Simulation summary

Crystal  System  Method  Remark  Energy of the activated complex relative to the reactant in the gas phase [eV]
the reaction SiF3N(CH3)2* → N(CH3)2* + SiF3* on Si-terminated C49-TiSi2(021) (axes a < c < b)  -  RPBE//rev-vdW-DF2  DFT didn't follow the whole path  1.52
cyclopentadiene dehydrogenation (C5H6* → C5H5* + H*) on N/Ti-terminated TiN(100)  -  RPBE//rev-vdW-DF2  -  1.00
the reaction Rh(acac)3* → Rh(acac)2* + acac* on Rh(111) precovered with 5.1 O per nm²  1.57 nm² cell, acac: acetylacetonate  optB88-vdW//rev-vdW-DF2  the same calculation in rev-vdW-DF2 missed its lab check on clean surfaces' barriers; any barrier to entering the layer is left out; DFT didn't follow the whole path  -0.68
formation of NH2* and H* from NH3* on the Mo(110) slab with Cp preadsorbed at a surface density of 1.7 nm⁻²  in-plane cell area 1.75 nm²  RPBE//rev-vdW-DF2  any barrier to entering the layer is left out  0.58
transfer of one hydrogen atom from NH3* to the surface, leaving NH2*, on Ir(111) initially covered with 1.9 EtCp groups/nm²  in-plane cell area 1.61 nm²  r2SCAN+rVV10//rev-vdW-DF2  the same calculation in rev-vdW-DF2 missed its lab check on clean surfaces' barriers; any barrier to entering the layer is left out  0.18
the reaction RuCp2* → Ru(Cp)* + (Cp)* on Ru(0001) precovered with 1.3 (Cp) per nm²  1.59 nm² cell  RPBE//rev-vdW-DF2  DFT didn't follow the whole path  2.46
the reaction SiBrCl3* → SiCl3* + Br* on Si-terminated TiSi(210) (axes b < c < a)  -  RPBE//rev-vdW-DF2  -  0.61
the reaction AlH2(CH2CHCH2)* → AlH2* + CH2CHCH2* on Al/Ir-terminated IrAl(110)  -  optB88-vdW//rev-vdW-DF2  the same calculation in rev-vdW-DF2 missed its lab check; the barrier may be far too high, as the path may not begin at the reactant's lowest pose; an earlier saddle may be higher  -2.26
Si2Cl6* dissociation into SiCl2SiCl3* and Cl* on the Si-terminated (112) surface of tetragonal MoSi2 with 9.7 preadsorbed O atoms per nm²  in-plane cell area 1.24 nm²  optB88-vdW//rev-vdW-DF2  the same calculation in rev-vdW-DF2 missed its lab check on clean surfaces' barriers; the layer has a lower arrangement that the search missed; the surface itself rearranges; counts from the reactant's rearranged layer; the search may have missed a lower arrangement of the layer; may include a further rebuilding of the surface; the barrier may be too low, as DFT didn't follow the whole path  0.11
I atom transfer from adsorbed SiBr3I to the Si-terminated (112) surface of tetragonal WSi2, leaving SiBr3*  -  r2SCAN+rVV10//rev-vdW-DF2  the same calculation in rev-vdW-DF2 missed its lab check  -0.67
reaction Al(CH3)3* → Al(CH3)2* + CH3* on Al-terminated θ-CuAl2(001) precovered with 1.6 hfac per nm²  1.83 nm² cell, hfac: hexafluoroacetylacetonate  optB88-vdW//rev-vdW-DF2  the same calculation in rev-vdW-DF2 missed its lab check on clean surfaces' barriers; the barrier may be far too high, as the path may not begin at the reactant's lowest pose; the surface itself rearranges; the layer rearranges into a higher form than its reference, and a lower one may exist  -0.62
the reaction Al(CH3CH(CH2)CH3)2(Cp)* → Al(CH3CH(CH2)CH3)(Cp)* + CH3CH(CH2)CH3* on Al/Ni-terminated NiAl(110)  -  RPBE//rev-vdW-DF2  the saddle has no imaginary mode on a rigid slab  1.05
Si2H6* → SiH3SiH2* + H* on the Si-terminated NiSi2(111) surface  -  RPBE//rev-vdW-DF2  -  0.87
cyclo[CH2CH2CH2CH2CH2CH2](a) → cyclo[CH2CH2CH2CH2CH2CH](a) + H(a) step on a RuAl(100) slab with Al termination  -  RPBE//rev-vdW-DF2  -  1.82
splitting of surface-bound AlH2(Me-amd) into AlH2 and Me-amd adsorbates on the (111) face of copper  Me-amd: N,N'-dimethylacetamidinate  optB88-vdW//rev-vdW-DF2  the same calculation in rev-vdW-DF2 missed its lab check; DFT didn't follow the whole path; a reactant or product has no intact minimum  -0.53
dissociation of adsorbed C2H6 into adsorbed C2H5 and H on Ni(111)  -  RPBE//rev-vdW-DF2  -  1.24